First-principles data

Task: estimate the r2SCAN + SOC result for electron carriers in ordered Ba<sub>0.75</sub>Sr<sub>0.25</sub>S (Cmmm, no. 65).
Answer: maximum PF/τ at 300 K 10 ×10¹⁰ W/(m K² s), maximum PF/τ at 600 K 29 ×10¹⁰ W/(m K² s) and maximum PF/τ at 900 K 53 ×10¹⁰ W/(m K² s)

Task: estimate the HSE06 + SOC result for positive charge carriers (holes) in SrYCuSe<sub>3</sub> (Cmcm, no. 63).
Answer: maximum PF/τ at 300 K with a Seebeck coefficient of at least 100 μV/K in magnitude 5.6 ×10¹⁰ W/(m K² s)

Q: What does HSE06 + SOC give for positive charge carriers (holes) in cubic elpasolite Cs<sub>2</sub>KYF<sub>6</sub> (remark: The holes are so heavy that they may hop rather than move in bands, which the calculation assumes)?
A: The maximum PF/τ at 300 K is 12 ×10¹⁰ W/(m K² s), the maximum PF/τ at 600 K is 12 ×10¹⁰ W/(m K² s) and the maximum PF/τ at 900 K is 11 ×10¹⁰ W/(m K² s).

Q: What does HSE06 + SOC give for electron carriers in GeAs<sub>4</sub>Se<sub>8</sub> (F-43m, no. 216)?
A: The maximum PF/τ at 300 K is 7.8 ×10¹⁰ W/(m K² s), the maximum PF/τ at 600 K is 23 ×10¹⁰ W/(m K² s) and the maximum PF/τ at 900 K is 38 ×10¹⁰ W/(m K² s).

Q: What does r2SCAN + SOC give for electron carriers in rocksalt TbSb (remark: The undoped crystal's own electrons and holes change the coefficient by 10 μV/K or more up to 10²⁰ per cm³ at 300 K, up to 10²¹ at 600 K and up to 10²¹ at 900 K, and the second set's often at heavier doping and lower temperature too. Those values hang on the overlap, and on giving electrons and holes the same relaxation time. r2SCAN can close a real gap. In the DFT code and without spin-orbit coupling, HSE06 gives these bands no gap)?
A: The maximum PF/τ at 300 K is 1.4 ×10¹⁰ W/(m K² s), the maximum PF/τ at 600 K is 5.4 ×10¹⁰ W/(m K² s) and the maximum PF/τ at 900 K is 12 ×10¹⁰ W/(m K² s).

Task: estimate the HSE06 + SOC result for positive charge carriers (holes) in Cu<sub>2</sub>MgSiSe<sub>2</sub>S<sub>2</sub> (Fmm2, no. 42).
Answer: maximum PF/τ at 300 K with a Seebeck coefficient of at least 100 μV/K in magnitude 21 ×10¹⁰ W/(m K² s)

Q: What does HSE06 + SOC give for electron carriers in AuGaSe<sub>2</sub> (P4<sub>2</sub>/m, no. 84)?
A: The maximum PF/τ at 300 K is 5.0 ×10¹⁰ W/(m K² s), the maximum PF/τ at 600 K is 17 ×10¹⁰ W/(m K² s) and the maximum PF/τ at 900 K is 33 ×10¹⁰ W/(m K² s).

Task: estimate the r2SCAN + SOC result for positive charge carriers (holes) in SrMg<sub>2</sub>As<sub>2</sub> (P-3m1, no. 164).
Answer: maximum PF/τ at 600 K with a Seebeck coefficient of at least 100 μV/K in magnitude 22 ×10¹⁰ W/(m K² s)

Task: estimate the r2SCAN + SOC result for positive charge carriers (holes) in AlNb<sub>3</sub>(PO<sub>4</sub>)<sub>6</sub> (R3, no. 146) (remark: The holes are so heavy that they may hop rather than move in bands, which the calculation assumes).
Answer: maximum PF/τ at 300 K 6.0 ×10¹⁰ W/(m K² s), maximum PF/τ at 600 K 6.7 ×10¹⁰ W/(m K² s) and maximum PF/τ at 900 K 6.0 ×10¹⁰ W/(m K² s)

Task: estimate the HSE06 + SOC result for electron carriers in ordered Mg<sub>0.5</sub>Cd<sub>0.5</sub>Te (P3m1, no. 156).
Answer: maximum PF/τ at 300 K 1.5 ×10¹⁰ W/(m K² s), maximum PF/τ at 600 K 4.1 ×10¹⁰ W/(m K² s) and maximum PF/τ at 900 K 7.4 ×10¹⁰ W/(m K² s)

Task: estimate the r2SCAN + SOC result for positive charge carriers (holes) in ScIn(BO<sub>3</sub>)<sub>2</sub> (R-3, no. 148).
Answer: maximum PF/τ at 300 K 21 ×10¹⁰ W/(m K² s), maximum PF/τ at 600 K 45 ×10¹⁰ W/(m K² s) and maximum PF/τ at 900 K 57 ×10¹⁰ W/(m K² s)

Task: estimate the HSE06 + SOC result for electron carriers in ScPtP (Pnma, no. 62).
Answer: maximum PF/τ at 300 K 3.4 ×10¹⁰ W/(m K² s), maximum PF/τ at 600 K 9.4 ×10¹⁰ W/(m K² s) and maximum PF/τ at 900 K 15 ×10¹⁰ W/(m K² s)